With DD-r2SCANH, we obtain for C9H7N5 in P-1 (under 1.5 GPa pressure) a computed band gap of 6.10 eV.
Calculations on MgCuSn2 in Cmcm with PBEsol yield a computed band gap of 0.00 eV.
With r2SCAN, we obtain for MgSnSTe in P4/mmm (under 2 GPa pressure) a computed band gap of 0.00 eV.
Calculations on alpha-Bi2SeO5 with DD-RSH-CAM yield a computed band gap of 4.95 eV.